compound; symmetry; theory; result
lithium magnesium nitride (LiMgN); R-3m; r²SCAN+rVV10 with independent particles and HSE06's gap, where absorption reaches 1 per μm; photon energy at α = 1 × 10⁴ cm⁻¹ 2.87 eV
MgHfS2; P63/mmc; r²SCAN; E_f -1.55 eV atom⁻¹
AcAsTe; P21/m; r²SCAN+D4; theoretical direct band gap 0.52 eV
ScRuSb; Pnma; GGA-PBE; theoretical electronic band gap 0.00 eV